DFT results

Mo(110) with one threefold-site O atom per two top-layer Mo atoms (2×1 periodicity), surface Mo atom (bonded to O, H and 10 Mo; 1.2 Å below the adsorbate-free surface's top heavy atom; one of 2 alike) beside adsorbed atomic H, surface coverage 0.89 nm⁻²
functional: RPBE ΔSCF on r2SCAN+rVV10 geometries
Mo 3d5/2 binding energy (referenced to the Fermi level, calibrated to one measured line): 228.01 eV
molybdenum 3d5/2 core-electron binding energy shift (ΔCEBE) from the same level in the substrate: 0.11 eV